Simulation summary

Compound  Symmetry  Case  Theory  Remark  ΔE$_{f}$ [eV]
Zr$_{3}$N$_{2}$  Immm  V$_\text{N}^{0}$ defect, 35-atom cell, Zr-rich  r²SCAN  -  0.14
ordered In$_{0.125}$Ga$_{0.375}$Al$_{0.5}$As  C2  V$_\text{Ga}^{0}$ defect (site 2 of 2), 32-atom cell, from the pure elements  HSE  doubtful: it includes the strain energy of another functional's geometry  4.22
ZnAl  P4/nmm  Al$_\text{Zn}^{0}$ defect, 32-atom cell, Al-rich  GGA-PBEsol  -  0.05
PdCoGe  P-62m  neutral Co-on-Ge antisite (next to 3 Co, 2 Ge and 6 Pd), 27-atom cell, from the pure elements  r²SCAN  not the ground state  1.06
In2Al2N3P  Pm  neutral N vacancy (site 1 of 3), 32-atom cell, from the pure elements  MACE-MPA-0 (machine-learned potential)  -  1.23
Ag$_{5}$BiTe$_{6}$  C2/m  Te$_\text{Ag}^{0}$ defect (site 1 of 3), 36-atom cell, from the pure elements  HSE  doubtful: it includes the strain energy of another functional's geometry  0.13
MgZnSn$_{3}$O$_{8}$  Cm  V$_\text{O}^{0}$ defect (site 1 of 6), 26-atom cell, from the pure elements  GGA-PBEsol  -  3.93
gaspéite (NiCO$_{3}$)  -  O$_\text{i}^{0}$ defect, 40-atom cell, from the pure elements  LAK  not the ground state; doubtful: it includes the strain energy of another functional's geometry  3.92
Al$_{7}$As$_{2}$Sb$_{5}$  Cm  V$_\text{Al}^{0}$ defect (site 7 of 7), 42-atom cell, from the pure elements  HSE  doubtful: it includes the strain energy of another functional's geometry  3.31
HfTi$_{2}$Ni$_{2}$Si$_{3}$  Pm  Ni$_\text{Ti}^{0}$ defect (9-fold site), 32-atom cell, from the pure elements  BEEF-vdW  doubtful: it includes the strain energy of another functional's geometry  0.85
CsLaTe$_{2}$  R$\bar{3}$m  V$_\text{La}^{0}$ defect, 28-atom cell, from the pure elements  PET-OMat-S (machine-learned potential)  -  7.21
cubic Laves phase YbNi$_{2}$  -  V$_\text{Yb}^{0}$ defect, 24-atom cell, Ni-rich  r²SCAN  doubtful  0.73
Y$_{3}$Zr$_{3}$TaN$_{8}$  R$\bar{3}$m  Ta$_\text{Zr}^{0}$ defect, 30-atom cell, from the pure elements  OFR2  doubtful: it includes the strain energy of another functional's geometry  1.62
ordered InP$_{0.5}$As$_{0.25}$Sb$_{0.25}$  Pm  V$_\text{P}^{0}$ defect (site 4 of 4), 32-atom cell, from the pure elements  GGA-PBEsol  -  2.07
Cu$_{7}$Zn  Fm$\bar{3}$m  Zn$_\text{Cu}^{0}$ defect (next to 10 Cu and 2 Zn), 32-atom cell, Cu-rich  GGA-PBEsol  -  0.14
LaRhSi$_{2}$  P2$_{1}$/m  V$_\text{Si}^{0}$ defect (6-fold site), 32-atom cell, from the pure elements  PET-MAD-S 1.6 (machine-learned potential)  -  1.63